{"formula": "orthorhombic Hf2Mo3Si4", "sg": "Pnma", "xc": "r²SCAN", "calculated band gap [eV]": 0.0}
{"formula": "trigonal KLiPbF6", "sg": "P-31c", "xc": "PBE0", "calculated least direct gap [eV]": 6.65, "density [g/cm³]": 4.05, "energy above competing phases [meV/atom]": -4}
{"formula": "2H-NbS2(0001) slab", "sg": "P6_3/mmc", "xc": "r2SCAN+D4", "surface energy [J/m²]": 0.2}
{"formula": "TiNb4C4", "sg": "I4/m", "xc": "r²SCAN", "calculated band gap [eV]": 0.0}